DFT results

Pt [Fm-3m], N trapped at a vacancy by r²SCAN+rVV10 on rescaled r²SCAN geometries (remark: not checked against measurements; run without spin, though r2SCAN would give the crystal moments; a site further from the vacancy may bind it more) → log10 of the vacancy-to-host-atom ratio at which half of the nitrogen is trapped at 100 °C -2.6, log10 of the vacancy-to-host-atom ratio at which half of the nitrogen is trapped at 400 °C -2.0, log10 of the vacancy-to-host-atom ratio at which half of the nitrogen is trapped at 800 °C -1.6
gaseous SiCl(NCO), name: chloro(isocyanato)silicon by ωB97M-V//ωB97X-D3(BJ) → Si 3p component of the MO hosting the attached electron after geometry relaxation of the anion 84 %, Cl 3p component of the MO hosting the attached electron after geometry relaxation of the anion 6 %, rms radius of the added electron's orbital at the anion equilibrium geometry 2.1 angstrom
amorphous Al2O3 surface with an OH density of 7.2 nm⁻², reaction OH* + FC6H4NH2 → C6H5FN* + H2O, surface cell area 1.11 nm², p = 10 Pa by transition-state theory on HSE06-D3(BJ)//r²SCAN+rVV10 (remark: r2SCAN+rVV10 missed its lab check on sticking probabilities; one patch of a glass that a learned potential made; the slab has a lower form) → log10 of the net turnover frequency in s⁻¹ at 150 °C, neglecting competing reactions -4.7, log10 of the net turnover frequency in s⁻¹ at 250 °C, neglecting competing reactions -2.5, log10 of the net turnover frequency in s⁻¹ at 350 °C, neglecting competing reactions -2.3, log10 of the net turnover frequency in s⁻¹ at 450 °C, neglecting competing reactions -2.3
W5Si3 [I4/mcm], antisite disorder, long-range order parameter 0.76, where 1 is ordered and 0 random by DFT-PBEsol → theoretical density 14.4 g/cm^3, ΔV/V_0 vs. the defect-free crystal with equal site count (uncertainty ≥ 0.5 percentage points) 2.3 %
O vacancy holding two H in amorphous In-Zn oxide (In:Zn = 1:3) by HISS (remark: a learned potential made the glass; not checked against measurements) → σ of ε(+2/0) over sites 0.18 eV, σ[ε(+2/0)] over sites, any downhill hops included for each charge state 0.10 eV
isolated neutral Ni–Sb atom pair, lowest-lying state found, unrestricted orbitals by scalar-relativistic r²SCAN → net number of unpaired electrons at 2.2 Å 3
monolayer MoS2 with 5.7 O per nm² adsorbed, reaction H2O(g) → O(surface) + H2(g), surface unit cell of 1.40 nm² by rev-vdW-DF2//r²SCAN+rVV10 (remark: not checked against measurements; a rebuilt layer, which a real surface needn't reach) → ΔE_r averaged over coverage from 0 to this value 1.37 eV
gas-phase reaction CH3CH(CH3)NCHCHNH → CH3CHCH2 + NHCHCHNH by optB88-vdW//PBE0-D3(BJ) (remark: not checked against measurements) → ΔH_298K of reaction 92.0 kJ/mol
otherwise H-covered 3C-SiC(001)-2×1, band of the bend of SiH bonded to two C and Si (the lower in wavenumber of 2 such; one mode per cell) at the reacting site before the step C2H2(g) → C2H2* (at the two atoms of one dimer (bare Si and bare Si)), 1.5 nm² cell by DFT-PBEsol (remark: not checked against measurements; less sure, as it couples to atoms that were held; rough, from few k-points) → IR intensity per cell summed over both in-plane directions 330 km/mol
RuAl [Pm-3m], antiphase boundary on (110), with a shift of 1/2[1-11], after sliding sideways from the ideal structure by DFT-r2SCAN (remark: rough) → dilatation normal to the fault plane 0.17 angstrom
amorphous phase of In-Ga-Zn-O with 1:1:2 cation stoichiometry, O atom (neighbours Ga at 1.81 Å (which has 4 O), Zn at 1.93 Å (5 O), Zn at 2.00 Å (4 O)), undefected host, quenched structure no. 3, broadening width 1 eV, energies corrected to reproduce the experimental peak in ZnO by LAK with a full core hole on r²SCAN geometries (remark: such values missed their lab check; a learned potential made the glass) → X-ray absorption onset E_onset at the O K edge (0.25 Mb criterion) 532.09 eV, O K-edge XAS centroid (528–548 eV) 538.31 eV, X-ray absorption peak energy E_p (O K edge, 1st of 2 peaks) 535.5 eV, O K-edge absorption peak energy (2nd of 2 peaks) 541.2 eV
amorphous HfO2 sandwiched between two Pt(111) electrodes, model's 11 Pt atoms bonded to nine Pt and one Hf in the electrode in a stack by PBEsol on r²SCAN geometries (remark: atoms' shifts narrowly missed their lab check; one small model of the interface; the stack has a lower, rebuilt form) → mean initial-state Pt 4f BE shift vs. the mean BE inside the electrode -0.33 eV, lowest Pt 4f binding energy shift without final-state screening, with zero at the mean line in the electrode interior -0.50 eV, maximum initial-state Pt 4f binding energy minus the mean value inside the electrode -0.19 eV
GaPt5P [P4/mmm], geometry optimized at the r²SCAN level by PBEsol + Boltzmann transport with a constant relaxation time (remark: the same calculation in r2SCAN missed its lab check on Hall coefficients for a constant mean free path; the lattice has imaginary phonons at 295 K in one or more functionals; a component's sign depends on the scattering that is assumed) → ordinary low-field Hall coefficient R_H for B ∥ a at 295 K (negative for electrons) 8.24 ×10⁻¹⁰ m³/C, ordinary part of the weak-field Hall coefficient at 295 K for H//c (R_H < 0 if electron-like) 11.5 ×10⁻¹⁰ m³/C, directionally averaged low-field Hall coefficient R_0 at T = 295 K 9.33 ×10⁻¹⁰ m³/C
dried amorphous SiO2, with strained, exposed Si and 1.4 free OH per nm², C atom (in C8H11O2Si; bonded to 3 H and O; one of 2 alike) of reacted SiPh(OMe)3 (split into C8H11O2Si (on O) and CH3O (on Si)), coverage 0.69 per nm² by r²SCAN+rVV10 (remark: one small patch, and a learned potential made the glass; the surface is metastable, as it has a lower form; other products may be lower) → bond distance R(C–H) 1.09 angstrom, bond distance R(C–O) 1.42 angstrom, perpendicular height above the outermost heavy atom of the adsorbate-free substrate 2.0 angstrom
T-phase (P42/nmc) ZrO2 (110) film with 6 layers of metal ions and vacuum on both sides, reference cell for hkl: 3.6 × 3.6 × 5.2 Å, adsorbate loading per face: 2 HCl per 26 Å² by LDA on r²SCAN+rVV10 geometries (remark: not checked against measurements; it may have no barrier to the lower form; only metastable) → surface energy (mean of both faces, relative to the crystal and free HCl at 0 K) -0.3 J/m2, total energy referenced to the bulk monoclinic (P21/c) crystal and isolated HCl molecules at T = 0 K -17.8 meV per cation, energy of adsorption on the initially bare film, per HCl (negative when energetically favoured) -1.994 eV
Cl-passivated Si(001)-(2×1) with −3.0% biaxial in-plane strain, reaction H(g) + Cl* → HCl(g) (abstraction by a radical) at a surface Si atom, surface cell area 2.22 nm² by r²SCAN+rVV10 (remark: not checked against measurements) → E_ads before reaction (negative = bound) -0.06 eV, reaction energy after desorption of the gaseous product, relative to the separated reactants -0.39 eV, energy of the adsorbed products relative to the separated reactants, before desorption -0.59 eV, energy needed to release the adsorbed product into the gas phase 0.20 eV